crystal & space group & method & bulk modulus B$_0$ [GPa] \\
\hline
monoclinic In$_3$Se$_2$S$_2$ & C2/m, monoclinic & r2SCAN & 49 \\